Simulation summary

PtCaH4 (Immm) | PET-MAD-S 1.6 (machine-learned potential) | formation energy per atom -0.5 eV per atom
In4AlGaP4Sb2 (Cm) | PET-OMAD-S (machine-learned potential) | formation energy per atom -0.2 eV per atom
Al3AgNi2 (P3m1) | GAM (remark: doubtful: it includes the strain energy of another functional's geometry) | formation energy per atom -0.1 eV per atom
LaBaSiGe (Cmc2_1) | r²SCAN-L (remark: doubtful: it includes the strain energy of another functional's geometry) | formation energy per atom -0.7 eV per atom